According to HSE06 on r2SCAN geometries (VASP), Te on Sb's site at the intrinsic stacking fault on (111) in AlSb (F-43m) (net charge +1 e) (remark: not checked against measurements; uncertain by about 0.005 eV from the potential step across the fault) has a segregation energy (on the site nearest the fault plane, negative if bound, from the side of the polar fault on which the guest's energy is lower) of -0.006 eV.
At the PBEsol on r2SCAN geometries level, dissolved Co in Ir (Fm-3m) (remark: the same calculation in r2SCAN missed its lab check on differences between solutes) shows an equilibrium activation energy of diffusion by vacancies, from its most stable site of 4.37 eV.
At the r2SCAN with a full core hole level, an O atom (neighbours Ga at 1.82 Å (which has 4 O), Zn at 1.98 Å (5 O), Zn at 2.03 Å (4 O), In at 2.24 Å (6 O); 2.3 Å from the defect) at an O vacancy (charge +2; the missing O was bonded to 2 Ga and 2 Zn; nearest metals Ga at 2.1 Å, Zn at 2.2 Å, Zn at 2.3 Å, Ga at 2.3 Å and In at 3.4 Å) in amorphous InGaZnO4 (cooled at 3 K/ps) (remark: such values missed their lab check; a learned potential made the glass) shows a shift of the onset of the O K-edge absorption (relative to the same atom without the defect) of -0.20 eV and a shift of the centroid of the O K-edge absorption (relative to the same atom without the defect) of -0.32 eV.
According to ωB97M-V//ωB97X-D3(BJ), anion dissociation (RuOBr⁻ → RuBr + O⁻, gas phase) (remark: not checked against measurements; unsure, as CCSD(T) disagrees) has a dissociation energy at 0 K of 5.42 eV.